We ran DFT (r2SCAN) on Ca₅Pd₃ [I4/mcm, no. 140] and found that its electrons outside the atoms per formula unit is 0.06.

When Hf₄MnCu [P4/mmm, no. 123] is calculated with DFT (r2SCAN), the electrons outside the atoms per formula unit is 0.31.